DFT results

Compound; Case; Method; Remark; ¹⁷O QCC (C_Q) [MHz]; Asymmetry parameter of the nuclear quadrupole interaction
a-InGaZnO4 model prepared by cooling at 3 K/ps; O atom (bonded to 3 In and 1 Ga at 1.90 to 2.27 Å), melt-quench model no. 3, without defects; DFT (r2SCAN); "such values missed their lab check; a learned potential made the glass"; -2.87; 0.57